Calculated properties

Task: estimate the HISS result for neutral In on the Ga site (InGa) in MgIn4Ga4 (I4/mmm) (27-atom cell).
Answer: density of states within about 0.4 eV of the Fermi energy 0.351 states/eV per atom